Calculations on Ag2CuIn (Pmmm, No. 47) with HSE yield a lowest zone-centre optic mode frequency (negative when imaginary) of 84.07 cm-1.
Calculations on ordered Mg0.25Zn0.75O (Pmmm, No. 47) with GGA-PBEsol yield a lowest zone-centre optic mode frequency (negative when imaginary) of 130.9 cm-1, a κ_l,avg (300 K) of 10.18 W/m-K and an average κ_L at room temperature (isotopically pure) of 10.29 W/m-K.